Computed values

Crystal & Space group & System & Theory & Calculated E$_{gap}$ [eV] & experiment \\
\hline
SbAsN$_2$ & - & two-dimensional crystal, biaxial strain ε$_∥$ = +2.25% & PW91 & 1.72 & - \\
rhombohedral CuGaS$_2$ (copper gallium sulfide) & R$\bar{3}$m & +3% isotropic strain within the (0001) plane & GGA-PBEsol & 0.00 & unstrained CuGaS2 (chalcopyrite, I-42d): band gap 2.43 eV (300 K) \\
1T-hafnium disulfide & P$\bar{3}$m1 & -2% isotropic strain within the (0001) plane & LDA (VWN) & 0.53 & unstrained HfS2 (P-3m1): band gap 1.9 eV \\
trigonal ordered In$_{0.25}$Ga$_{0.75}$Se$_{0.75}$S$_{0.25}$ & P3m1 & +1.5% isotropic strain within the (0001) plane & PBE0@PBE & 1.67 & - \\
rhombohedral ordered AlP$_{0.2}$As$_{0.8}$ & R3m & - & r²SCAN & 1.74 & - \\
monoclinic Zn$_4$SbB$_3$O$_{10}$ & Cm & cell parameters taken from Cd$_4$SbB$_3$O$_{10}$ & HSE06@PBE & 3.16 & - \\
wurtzite AlN & P63mc & -3% biaxial strain in the (11-20) plane & PBEsol0 & 6.25 & unstrained AlN (hexagonal, P63mc): band gap 6.0 eV \\
monoclinic CoPt$_2$Ni & Cm & ε = -1.5% along [100], all other strain components zero & GGA-PBEsol & 0.00 & - \\
trigonal ordered ZnS$_{0.5}$Se$_{0.5}$ & P3m1 & - & HSE & 2.62 & - \\
orthorhombic MnFePtPd & Pmmm & cell parameters taken from MnFePtNi & r2SCAN+rVV10 & 0.00 & - \\
rhombohedral aluminum carbide & R$\bar{3}$m & - & PW91 & 1.34 & band gap 2.0 eV (approximate value) \\
ZrPtGe & F-43m & - & GW (G0W0@PBE) & 1.44 & - \\